Task: estimate the harmonic transition-state theory on rev-vdW-DF2 result for the reaction SiH* → H* + Si* on Si-terminated hexagonal MoSi2(10-11) (remark: this method missed its lab check on barriers).
Answer: lg(k_fwd/s⁻¹) at 200 °C 7.2, lg(k_fwd/s⁻¹) at 300 °C 8.2, lg(k_fwd/s⁻¹) at 400 °C 9.0 and log10 of the backward rate constant in site⁻¹ s⁻¹ at 300 °C and unit coverages 6.8

Task: estimate the DFT-r2SCAN result for one added water molecule (whole or as two hydroxyls) in amorphous In-Ga oxide (In:Ga = 1:1) (charge 0, as two hydroxyls, with O bonded to Ga at 1.86 Å, In at 2.05 Å, and O bonded to In at 2.12 Å, In at 2.17 Å) (remark: a learned potential made the glass).
Answer: highest defect-mode frequency in the harmonic, fixed-host approximation 3669 cm-1 and Bader charge averaged over those O atoms -1.29 e

Task: estimate the HSE06 on r2SCAN+rVV10 geometries result for tetragonal (P42/nmc) Hf0.5Zr0.5O2 with Ce on 6.25% of the cation sites (clamped to the polar phase's (001) plane at -1% biaxial strain, in its own lowest orientation, one quasi-random Hf15Zr15Ce2O64 cell) (remark: not checked against measurements).
Answer: theoretical band-gap energy (counting any defect levels) 4.3 eV

Task: estimate the rev-vdW-DF2 result for Sb in place of one Cu atom 3.5 Å below the Al-terminated θ-CuAl2(001) surface.
Answer: Sb height above the topmost atoms of the clean surface -3.04 Å, off-site displacement of Sb 0.43 Å, closest antimony–aluminum contact distance 2.76 Å, closest antimony–copper contact distance 2.76 Å, net Bader charge of Sb -1.32 e and Δr_max (host atoms) 0.77 Å

Task: estimate the PBEsol + defect scattering theory result for a Pt monovacancy in PtAl in P2_13, cubic (remark: not checked against measurements; only the initial slope, as a whole at.% may add far less; spin-orbit coupling would change it).
Answer: specific residual resistivity (dilute limit) 38.6 μΩ cm per at.%

Q: What does transition-state theory on r2SCAN+rVV10 give for the reaction Si-N + NH3 → Si-NH2 + H-N of one molecule with one Si-N bond in a-Hf2Si2O5N2 (at one 1.7 Å bond picked as typical, with the attacked Si bonded to 2 O and 2 N, and the leaving N to 3 Si at angles of 122° and 123° to the bond) (remark: not checked against measurements; a learned potential made the glass; other bonds change too; the search is unsure in glasses with a metal; includes the molecule's move from another atom, where it may react more easily; rough, as the saddle's unstable mode wasn't resolved; the attacked bond doesn't fully break; a higher saddle may lie on the way; no tunnelling or back reaction)?
A: The log10 rate coefficient (s⁻¹, molecule already at the bond, 400 °C) is -14.5 and the log10 rate coefficient (s⁻¹, molecule already at the bond, 900 °C) is -3.0.

Task: estimate the DFT (LDA) result for defective WZ AlN ([V_cation] = 4.17% of cation sites, [V_N] = 4.17% of N sites, mutually compensating) (stress-free, Al46N46 cell, lowest unconstrained path found for polarization reversal in 48 formula units) (remark: not checked against measurements).
Answer: polarization switching barrier 54.5 meV per formula unit

Q: What does DFT-PBEsol give for the band of the bend of OH bonded to Si (mixed with the bend of OH bonded to Hf and Si; Si-O stretch of OH bonded to Si; the 2nd highest in wavenumber of 3 such; one mode per cell) at the reacting site after the step O-H* + Hf(OMe)4 → O-Hf(OMe)3* + MeOH on alpha-cristobalite SiO2 (101) surface carrying 4.9 × 10¹⁴ single silanols/cm² (1.6 nm² cell) (remark: not checked against measurements; the product may have lower forms)?
A: The surface-normal component of the infrared intensity per cell is 7.4 km/mol.

Task: estimate the DFT-PBEsol result for polar orthorhombic (Pca21) Hf0.5Zr0.5O2 with Al on 12.5% of the cation sites and Nb on 12.5% of the cation sites (stress-free, one quasi-random Hf12Zr12Al4Nb4O64 cell, single domain, axis 1 the long one and 3 along the polarization as counted from fluorite) (remark: not checked against measurements; uncertain, as one strain is very soft; functionals disagree widely).
Answer: d33 -4.7 pm/V

Q: What does harmonic transition-state theory on RPBE//rev-vdW-DF2 give for H atom transfer from adsorbed CH3CH2CH3 to the Si-terminated NbSi2(10-12) surface, leaving CH3CH2CH2* (remark: the reactant is unbound in this method, so this means little)?
A: The lg(k_fwd/s⁻¹) at 200 °C is -2.9, the lg(k_fwd/s⁻¹) at 300 °C is -0.4 and the lg(k_fwd/s⁻¹) at 400 °C is 1.4.

Task: estimate the a collision-limit estimate on CCSD(T)//PBE0-D3(BJ) result for the gas-phase reaction GaMe2(OSiH3) → GaMe(OSiH3) + Me (remark: not checked against measurements).
Answer: maximum possible log10 k∞ at 200 °C, k∞ in s⁻¹ -17.1, maximum possible log10 k∞ at 300 °C, k∞ in s⁻¹ -11.0 and maximum possible log10 k∞ at 400 °C, k∞ in s⁻¹ -6.7

Q: What does DD-PBE0 on HSE06 geometries give for a vacancy of Si next to interstitial H in 3C-SiC in F-43m (3C polytype, charge -1, spin 1, about C3v symmetry, nucleus: Si with 4 C at 1.88 to 1.89 Å, 4.65 Å from the atom with the most spin, mean of 6 alike) (remark: the isotropic part lacks core polarization)?
A: The isotropic HFCC of ²⁹Si is -1.53 MHz and the silicon-29 dipolar hyperfine coupling constant (A∥ − A_iso)/2 is -0.45 MHz.

Q: What does RPBE//PBE0-D3(BJ) give for the gas-phase reaction Ru(MeCp)2 → Ru(cyclo[C(CH2)CHCHCHCH])(MeCp) + H (remark: not checked against measurements)?
A: The ΔH_298K of reaction is 350.7 kJ/mol.

Q: What does PBEsol on r2SCAN geometries give for the recoil ejection of O from the surface of initially bare TiN(100), then modified (added O: 1.4 per nm²) (kick along the outward normal to the O atom, which has 1 O-Ti bond to the surface and is outermost, 0.71 nm² cell at 0 K) (remark: not checked against measurements; may be of another electronic state than r2SCAN's)?
A: The neutral O removal energy at frozen geometry is 8.01 eV.

Q: What does a collision-limit estimate on PBE0-D3(BJ) give for the gas-phase reaction [AgCl]2 → 2 AgCl (remark: not checked against measurements)?
A: The maximum possible log10 k∞ at 200 °C, k∞ in s⁻¹ is -2.5, the maximum possible log10 k∞ at 300 °C, k∞ in s⁻¹ is 0.8 and the maximum possible log10 k∞ at 400 °C, k∞ in s⁻¹ is 3.2.

Q: What does CCSD(T) with measured sublimation enthalpies give for the reaction Ru(EtCp)2(g) + 28 H2O(g) → Ru(s) + 14 CO2(g) + 37 H2(g)?
A: The enthalpy of reaction at 298 K is 12.91 eV.

Task: estimate the optB88-vdW//r2SCAN+rVV10 result for a full inhibitor layer of phenylphosphonic acid (bound by PhPO3H2 → PC6H6O3* + ½ H2) on clean Mo(110) surface (1.54 nm² cell, 2.0 molecules per nm²) (remark: r2SCAN+rVV10 missed its lab check on layers' densities and losses).
Answer: mean ΔE_r per molecule -4.80 eV and adsorption reaction energy of the weakest-bound molecule in the layer (negative = exothermic) -5.00 eV

Q: What does scalar-relativistic r2SCAN give for a single gas-phase pair of neutral Y and Cs atoms (lowest electronic state found, positive if the Cs end is positive)?
A: The electric dipole moment μ(r = 0.8 Å) is 1.57 D, the electric dipole moment μ(r = 0.9 Å) is 2.57 D, the electric dipole moment μ(r = 1 Å) is 2.86 D, the electric dipole moment μ(r = 1.1 Å) is 2.68 D, the electric dipole moment μ(r = 1.2 Å) is 1.55 D and the electric dipole moment μ(r = 1.3 Å) is 0.55 D.

Task: estimate the ωB97M-V//ωB97X-D3(BJ) result for the removal of OH from gaseous IrCl(OH) to leave IrCl (remark: not checked against measurements).
Answer: BDE at 0 K 3.77 eV

Task: estimate the DFT-r2SCAN result for a C–C defect pair (C_O–C_O) in m-zirconia (charge -2, on the O site with 4 Zr at 2.15 to 2.27 Å and the O site with 3 Zr at 2.05 to 2.16 Å).
Answer: Bader charge on a single Zr atom at 3.0 Å from the defect centre 2.54 e, Bader charge on a single O atom at 3.0 Å from the defect centre -1.30 e, Bader charge on a single O atom at 3.1 Å from the defect centre -1.36 e, Bader charge on a single O atom at 3.2 Å from the defect centre -1.30 e, Bader charge on a single O atom at 3.3 Å from the defect centre -1.36 e and mean Bader charge per atom for 2 O atoms lying 3.4 Å from the defect center -1.32 e

Q: What does DFT-HSE06 give for interstitial H near the interface of SiO2 on the polar faces of GaN (3.9 Å into the amorphous SiO2 from interface 2, the N face, (000-1), of GaN against SiO2, bonded to 1 O at charge +1, bonded to 1 Ga at charge -1) (remark: one site in one model; shallow levels aren't counted)?
A: The q (E_VBM ≤ E_F ≤ E_CBM, GaN) is 1 e.

Q: What does r2SCAN+rVV10 give for the etch step F2(g) → F (on 1 Al) + F (on 1 O) (F2 breaking its F-F bond) on bare (0001) surface of α-Al2O3 (1.37 nm² cell)?
A: The pre-reaction highest occupied energy level of the slab with respect to vacuum is -6.70 eV, the slab LUMO energy vs. vacuum before the reaction step is -1.34 eV and the change in outward dipole moment per cell from the initial surface to the adsorbed products is -0.42 e Å.

Q: What does r2SCAN+rVV10 give for Te-alloyed polar Pca2₁ HfO2 with Te on 12.5% of cation sites (stress-free, one quasi-random Hf28Te4O64 cell, single domain, axis 1 the long one and 3 along the polarization as counted from fluorite)?
A: The C33 at fixed internal atomic coordinates is 429 GPa.

Q: What does scalar-relativistic r2SCAN give for an isolated pair of neutral Rb and Zr atoms (lowest electronic state found)?
A: The highest occupied one-electron energy level at an internuclear separation of 0.7 Å is -3.96 eV, the highest occupied one-electron energy level at an internuclear separation of 0.8 Å is -4.11 eV, the highest occupied one-electron energy level at an internuclear separation of 0.9 Å is -4.21 eV, the highest occupied one-electron energy level at an internuclear separation of 1 Å is -4.09 eV, the highest occupied one-electron energy level at an internuclear separation of 1.1 Å is -4.19 eV and the highest occupied one-electron energy level at an internuclear separation of 1.2 Å is -3.77 eV.

Task: estimate the RPBE on rescaled r2SCAN geometries result for a pair of substitutional molybdenum (replacing copper) and interstitial oxygen atoms in copper in Fm-3m, cubic (108-site supercell, 4.12 Å apart, sharing 1 host neighbour, O beside 6 Cu) (remark: not checked against measurements).
Answer: binding energy of the complex (positive if association is favoured) 0.072 eV

Q: What does LAK on r2SCAN geometries give for an O atom (bonded to 1 In and 3 Zn; 3.30 Å from the defect) at an O vacancy holding one H (charge +1; as H on metal; the missing O was bonded to 1 In, 1 Ga and 1 Zn; nearest metals In at 1.8 Å, Zn at 2.5 Å, Ga at 2.6 Å, In at 3.2 Å and Zn at 3.4 Å) in amorphous In-Ga-Zn oxide (In:Ga:Zn = 1:1:4) (remark: such values missed their lab check; a learned potential made the glass; the sign means little, as η is near 1)?
A: The ¹⁷O NMR quadrupolar coupling parameter C_Q is 1.27 MHz.

Q: What does RPBE//rev-vdW-DF2 give for the reaction AlH(N(CH3)3)* → Al(N(CH3)3)* + H* on Al-terminated Al3Ta(110) (remark: the saddle has no imaginary mode on a rigid slab)?
A: The E_TS − E_IS, with the adsorbed reactant as initial state is 0.43 eV.

Task: estimate the DFT-r2SCAN result for Cl occupying the oxygen site in underdense a-InGaZnO4 (ρ = 4.75 g cm⁻³) (at an O site originally bonded to Ga at 1.80 Å, Zn at 1.91 Å, Zn at 2.10 Å) (remark: a learned potential made the glass; not checked against measurements; one site in one model; in a larger cell the conduction band may take its electrons).
Answer: (+/-) CTL below the CBM -0.60 eV

Q: What does RPBE + dilute-defect thermodynamics give for yttrium monosilicide in Cmcm, orthorhombic (0.2 at.% excess Y) (remark: the same calculation in r2SCAN missed its lab check on diffusion in compounds)?
A: The effective activation energy of Si vacancy diffusion along the c axis at 300 °C (formation + migration) is 1.10 eV, the effective activation energy of Y vacancy diffusion along the c axis at 300 °C (formation + migration) is 5.61 eV, the effective activation energy for diffusion along c via the Y antisite-vacancy pair at 300 °C (formation + migration) is 2.25 eV and the c-axis effective activation energy for diffusion mediated by Y interstitials at 300 °C, E_f + E_m is 5.88 eV.

Task: estimate the r2SCAN with half a core hole result for an O atom (neighbours Ga at 1.91 Å (which has 4 O), Ga at 1.95 Å (4 O), Zn at 2.01 Å (4 O), In at 2.29 Å (5 O); 2.62 Å from the defect) at an O vacancy (charge 0; the missing O was bonded to 2 In, 1 Ga and 1 Zn; nearest metals In at 1.4 Å, Ga at 1.6 Å, In at 2.5 Å, Zn at 2.6 Å and Ga at 3.7 Å) in amorphous In-Ga-Zn oxide (In:Ga:Zn = 1:3:2) (remark: such values missed their lab check; a learned potential made the glass).
Answer: ΔE_onset (O K-edge XAS, relative to the same atom without the defect) -0.60 eV and O K-edge XAS spectral centroid relative to that of the same atom in the absence of the defect -0.23 eV

Q: What does DFT-HSE06 give for an adatom of F on the S face on free-standing monolayer MoSSe (Janus 2H) (remark: such sites, shapes and spins missed their lab check)?
A: The Δz of F above the outermost atomic plane (q = 0) is 1.64 Å, the Bader charge of the F atom in charge state 0 is -0.57 e, the M_tot (spin only, q = -1) is 0.0 μB, the separation between the F atom and its closest neighbour, S, for q = -1 is 2.46 Å, the Δz of F above the outermost atomic plane (q = -1) is 1.66 Å and the Bader charge of the F atom in charge state -1 is -0.75 e.

Task: estimate the DFT-HSE06 result for near-interfacial V_O defect with one N atom added, a-Al2O3 on a-InGaZnO4 (1.6 Å into the amorphous InGaZnO4 from interface 2) (remark: one site in one model; this method missed its lab check).
Answer: isotropic N-14 hyperfine coupling constant of the atom with the largest spin density, charge state +4 10.3 MHz